Simulation summary

Calculations on Rb<sub>2</sub>PdBr<sub>4</sub> (space group P4/mmm, tetragonal) with the study of doping limits (r²SCAN+rVV10, against HSE06's band edges) yield a p-type pinning energy relative to the VBM of 1.10 eV, a depth of the n-type pinning level below the bottom of the conduction band of 0.31 eV and a lower of the n-type and p-type doping limits of 0.31 eV.